With HSE06 on r²SCAN geometries, we obtain for an O atom (bonded to 2 Ga and 1 Zn; 3.64 Å from the defect) at an O vacancy (charge +2; the missing O was bonded to 1 In and 2 Ga; nearest metals Ga at 2.1 Å, In at 2.2 Å, Ga at 2.4 Å, Zn at 3.0 Å and Ga at 3.0 Å) in melt-quenched amorphous InGaZnO4 (quench rate 270 K/ps) (remark: such values missed their lab check; a learned potential made the glass; includes a lasting rearrangement of the glass) an oxygen-17 quadrupolar coupling C_Q of 5.15 MHz.

With ωB97M-V//r²SCAN+rVV10 with a CCSD(T) cluster correction, we obtain for the reaction O-H* + Si2Cl6 → O-Si(SiCl3)Cl2* + HCl on a-SiO2 (4.1 OH/nm²) (surface cell area 1.45 nm²) (remark: not checked against measurements; one patch of a glass that a learned potential made; the slab has a lower form) a ΔE_rxn (separated reactants → adsorbed products) of -1.00 eV, a ΔE_rxn (separated reactants → separated products) of -0.68 eV and a product desorption energy of 0.32 eV.